Computed values

Crystal	Symmetry	Case	Functional	Remark	Result
fluorinated β-Ga2O3(010) with 11.6×10¹⁴ F/cm²	-	reaction Ga(N2H4)2* + 3 F* → Ga vacancy + GaF3(N2H4)2(g) at a top Ga atom (originally bonded to 3 F and 2 O), 1.37 nm² cell	RPBE//r2SCAN+rVV10	not checked against measurements; a state may be metastable; the surface is metastable, as it has a lower form	desorption energy of the volatile etch product 1.73 eV
4H-CSi	P6_3mc, #186	As_Si–V_C center, 4H polytype, charge +2, spin 1/2, on the hexagonal site of C and the hexagonal site of Si, about C3v symmetry, nucleus: Si with 4 C at 1.87 to 1.93 Å, 5.33 Å from the atom with the most spin, mean of 6 alike	DFT-HSE06	the isotropic part lacks core polarization	weakest principal silicon-29 hyperfine coupling -3.34 MHz; middle principal silicon-29 HFC value by magnitude -3.40 MHz; ²⁹Si principal hyperfine coupling constant of largest magnitude -4.08 MHz
wurtzite ZnO doped with 50% Mg on the cation sites	-	(0001) film at -2% biaxial strain, one quasi-random Zn24Mg24O48 cell, single domain	r2SCAN+rVV10	not checked against measurements	piezoelectric stress coefficient e33 1.21 C/m2; piezoelectric stress coefficient e31 -0.73 C/m2; piezoelectric stress coefficient e15 -0.57 C/m2; effective thin-film piezoelectric coefficient e31,f -1.31 C/m2
the reaction AlHI2* → AlHI* + I* on Al-terminated γ-TiAl(110)	-	-	harmonic transition-state theory on rev-vdW-DF2	this method missed its lab check on barriers	log10(kf/s⁻¹) at 200 °C 10.2; log10(kf/s⁻¹) at 300 °C 10.6; log10(kf/s⁻¹) at 400 °C 10.9; log₁₀(k_−1/s⁻¹), reverse step, per site with θ = 1 for each reacting adsorbate, T = 300 °C 12.3; log10 of the reactive sticking coefficient at 300 °C 0.0
zinc-blende SiGe	F-43m	Co on Si's site, an ordered alloy, net spin 2 μB at charge -1 and 3 μB at charge -2	DFT-r2SCAN	such energies were too low in their lab check	vertical emission energy for radiative capture of an electron by the defect in charge state -1 0.12 eV; vertical photoionization energy for electron emission from charge state -2 0.25 eV; Eem for hole capture at q = -2 (vertical, if radiative) 0.52 eV; optical ionization energy (vertical) for hole detrapping from charge -1 0.66 eV
otherwise H-covered GaN(0001), with one Sc atom in the nearest like top site that isn't bonded to the site	-	reaction NH3(g) + CH3* → NH2* + CH4(g) (exchange with a surface group; the molecule's H atom bonds to the surface group's C atom, and the rest of the molecule stays on the surface) at a surface Ga atom, H on three top atoms in four, a neighbouring Ga bears H, 1.05 nm² cell	HSE06-D3(BJ)//r2SCAN+rVV10	not checked against measurements; includes a rearrangement after desorption; the surface rearranged as it relaxed	energy required to desorb the gaseous product -0.09 eV
gas-phase dissociation ZrMeF2 → ZrF2 + CH3	-	-	B2GP-PLYP-D3(BJ)//ωB97X-D3(BJ)	not checked against measurements; a ground state's spin is unsure	bond dissociation energy (BDE) at 0 K 3.20 eV
alpha-Al2O3	-	O_i–O_i center, charge -1, spin 1/2, about C1 symmetry, nucleus: Al with 7 O at 1.89 to 2.17 Å, 1.91 Å from the atom with the most spin	DFT-HSE06	this charge is never the stable one; the isotropic part lacks core polarization	isotropic ²⁷Al HFCC -40.5 MHz; axial hyperfine coupling constant b of ²⁷Al with A∥ = a + 2b 0.90 MHz
initially bare InP(110) surface at HBr coverage of 8.2 nm⁻²	-	1.47 nm² cell	rev-vdW-DF2//r2SCAN+rVV10	a rebuilt layer, which a real surface needn't reach; r2SCAN+rVV10 missed its lab check on level shifts	modification-induced vacuum level shift, measured against the potential deep inside the slab 0.32 eV
Mo(110)-(2×1) with 0.5 ML of O in threefold hollow sites	-	O atom (bonded to C, and to 2 Mo of the surface) of intact adsorbed acetic acid, coverage 0.89 per nm²	PBEsol ΔSCF on r2SCAN+rVV10 geometries	-	O 1s XPS peak position on a Fermi-referenced binding-energy scale calibrated with one measured line 532.96 eV
clean TiN(100) surface	-	O atom (in C5H2F5O2; bonded to C, and to Ti of the surface; accepting an H bond from O) of reacted hexafluoroacetylacetone (enol) (split into C5H2F5O2 (on Ti) and F (on Ti)), coverage 0.86 per nm²	r2SCAN ΔSCF on r2SCAN+rVV10 geometries	its lab check passed, but had no case like this; other products may be lower	O 1s XPS peak position on a Fermi-referenced binding-energy scale calibrated with one measured line 532.05 eV
monoclinic HfO2(-111) hydroxylated to 2.3 bridged and 2.3 terminal OH groups/nm²	-	C atom (in C6H17HfN2O; bonded to 3 H and C; one of 2 alike) of the adsorbed product of the step O-Hf(NEtMe)3* + H2O → O-Hf(NEtMe)2(OH)* + HNEtMe (earlier: Hf(NEtMe)4 binds at O-H and loses NEtMe as HNEtMe), coverage 0.76 per nm²	r2SCAN ΔSCF on r2SCAN+rVV10 geometries	its lab check passed, but had no case like this; the product may have lower forms	carbon 1s ionisation energy referred to the adsorbate-free surface's vacuum level after calibration against a single measured line 290.01 eV